DFT results

According to r2SCAN, Rb2CdSnTe4 [I-42m] has a ΘD (elastic) of 140.6 K.
According to TPSSh, Al7P4Sb3 [R3, No. 146] (ε_biax = -3% in the (11-20) plane, all other strains zero) has a calculated electronic band gap of 1.51 eV.